Calculated properties

We ran rev-vdW-DF2//r2SCAN+rVV10 on SF4 on Si(100)-(2×1) with each dimer atom capped by a single Cl (undissociated, 0.85 molecules/nm²) (remark: not checked against measurements; at best metastable, as a reacted form is lower in r2SCAN+rVV10) and found that its electronic adsorption energy ΔE_ads, exothermic negative is -0.19 eV.
When EtSH adsorbed on fluorinated monoclinic HfO2(001), with 7.6 bridging F per nm² (undissociated, 0.95 molecules/nm²) is calculated with RPBE-D3//r2SCAN+rVV10 (remark: not checked against measurements; one of several forms of this termination; the surface is metastable, as it has a lower form), the electronic adsorption energy ΔE_ads, exothermic negative is -0.98 eV.
When CH2CO/Rh(211) is calculated with rev-vdW-DF2 (remark: this method missed its lab check), the adsorbate binding energy (negative = attractive) is -2.10 eV and the energy of formation from CH4(g), H2O(g) and H2(g) is 1.76 eV.
We ran r2SCAN+rVV10 on Ga2Cl6 adsorbed on α-cristobalite SiO2(101) with 4.9 single silanols per nm² (coverage 0.61 per nm², intact) (remark: this method missed its lab check; partly dissociated, with a bond stretched by over 18%) and found that its electronic adsorption energy ΔE_ads, exothermic negative is -1.14 eV.
We ran RPBE//rev-vdW-DF2 on CH3CH(CH3)CH(CH3)CH3 adsorbed on Ru(0001) (remark: the same calculation in rev-vdW-DF2 missed its lab check) and found that its adsorbate binding energy (negative = attractive) is 0.47 eV and its ΔE_form (ref. CH4(g) and H2(g)) is 4.54 eV.
We ran RPBE-D3//r2SCAN+rVV10 on COS on clean α-Al2O3(0001) (undissociated, 0.73 molecules/nm²) (remark: not checked against measurements) and found that its electronic adsorption energy ΔE_ads, exothermic negative is -1.16 eV.
When Co(acac)2 adsorbed on Al/Co-terminated CoAl(110) (acac: acetylacetonate) is calculated with rev-vdW-DF2 (remark: this method missed its lab check), the adsorbate binding energy (negative = attractive) is -2.74 eV and the E_form using solid Co and CH4, H2O and H2 gases as references is 8.64 eV.
We ran RPBE//rev-vdW-DF2 on AlHI2/Mo(110) (remark: the same calculation in rev-vdW-DF2 missed its lab check; a bond is so stretched that an adsorbate may be little more than its pieces; some starts fell apart, so it may be short-lived) and found that its adsorbate binding energy (negative = attractive) is -2.84 eV and its E_f [reference phases: Al(s), HI(g), H2(g)] is -4.28 eV.
When 3-hexyne adsorbed on TiN(111), with a full layer of O in the places of the next N, and H on one O in three (undissociated, 0.62 molecules/nm²) is calculated with r2SCAN+rVV10 (remark: not checked against measurements; an idealized termination), the electronic adsorption energy ΔE_ads, exothermic negative is -0.85 eV.
We ran optB88-vdW//rev-vdW-DF2 on the C2H2 adsorbate on a tetragonal MoSi2(112) slab with Si termination and a pre-existing Si adlayer of 7.3 atoms/nm² (1.24 nm² surface supercell) (remark: the same calculation in rev-vdW-DF2 missed its lab check on clean surfaces; the surface itself rearranges; the layer rearranges into a lower form than its reference; the search may have missed a lower arrangement of the layer) and found that its adsorbate binding energy (negative = attractive) is -2.52 eV and its change in adsorbate binding energy from the clean surface (positive = weakened, negative = strengthened) is -0.28 eV.
We ran r2SCAN+rVV10//rev-vdW-DF2 on SiCl3N(C(CH3)(NCH(CH3)2))(CH(CH3)2)(ads) on Si-term. CoSi2(111) (remark: the same calculation in rev-vdW-DF2 missed its lab check; a lower, chelated state may have been missed) and found that its adsorbate binding energy (negative = attractive) is -0.41 eV and its formation energy with gas-phase CH4, NH3, SiH4, HCl and H2 molecules as reference is 4.09 eV.
We ran rev-vdW-DF2//r2SCAN+rVV10 on ClF3 adsorbed on β-Si3N4(0001) carrying 6.0 F atoms and 6.0 NH groups per square nanometre (undissociated, 0.67 molecules/nm²) (remark: not checked against measurements) and found that its electronic adsorption energy ΔE_ads, exothermic negative is -0.32 eV.
When XeF2 adsorption on isolated single-layer h-BN without a substrate (undissociated, 0.74 molecules/nm²) is calculated with r2SCAN+rVV10 (remark: not checked against measurements; at best metastable, as a reacted form is lower in r2SCAN+rVV10), the electronic adsorption energy ΔE_ads, exothermic negative is -0.27 eV.
We ran RPBE//rev-vdW-DF2 on Zn(C2H5)Cl adsorbed on Ir(111) (remark: the same calculation in rev-vdW-DF2 missed its lab check; a bond is so stretched that an adsorbate may be little more than its pieces; some starts fell apart, so it may be short-lived) and found that its adsorbate binding energy (negative = attractive) is -0.55 eV and its E_form using solid Zn and CH4, HCl and H2 gases as references is 0.59 eV.